First-principles data

Crystal  Symmetry  Case  measured  Theory  Remark  Result
ordered Si0.1Ge0.9  No. 119  +0.8% uniaxial strain parallel to [110]  -  HSE06  -  lattice constant a 4.013 Å; c 28.23 Å; mass density 4.981 g/cm3; average distance from each atom to its closest neighbor 2.449 Å; d_min(Ge–first shell) 2.425 Å; first-shell Ge bond distance (max.) 2.463 Å
ordered Mg0.5Cd0.5Se  No. 115  -  -  PBEsol  -  atomic volume 27.1 Å³ per atom
CuAuSn  No. 166  -  -  r²SCAN  -  ρ × λ parallel to the c axis 12.36 10⁻¹⁶ Ω m²
HfRh4Zn2Al  No. 123  -  -  r²SCAN  -  computed bandgap energy 0.00 eV
ordered In0.5Al0.5As0.25Sb0.75  No. 25  keeping the In2Ga2AsSb3 lattice  -  PET-OMAD-S (machine-learned potential)  without LO-TO splitting  highest phonon wavenumber at q = 0 (without LO–TO splitting) 324 cm^-1
NbMoSeTe3  P3m1  -  -  r2SCAN+rVV10  -  spin polarisation near the Fermi level -43.51 %; largest local spin magnetic moment μ_spin 0.575 μB
2H-SnS2  No. 164  biaxially strained by -4.5% in the (0001) plane  unstrained SnS2 (CdI2 type, P-3m1): smallest direct gap = 2.88 eV (single crystal, forbidden direct transitions, optical absorption)  TASK  -  computed smallest direct gap 2.721 eV
Lu10CuAu  No. 139  -  -  PBEsol  -  atomic volume 25.0 Å³ per atom
AlB2P3  No. 156  -  -  LDA  -  electronic density of states near the Fermi level (within about 0.4 eV) 0.111 states/eV per atom
Zr3Se3S2Te  P1  -  -  rVV10  without LO-TO splitting  highest phonon wavenumber at q = 0 (without LO–TO splitting) 286 cm^-1
KO8  No. 107  -  -  LDA  -  computed bandgap energy 0.00 eV
NaCl-type LaO  -  biaxially strained by +1.5% in the (001) plane  -  LAK  -  electronic density of states near the Fermi level (within about 0.2 eV) 0.530 states/eV per atom; average Fermi velocity 6.830 10⁵ m/s; strain energy per atom 5.618 meV per atom; half-trace of the in-plane stress tensor (compression negative) 3.479 GPa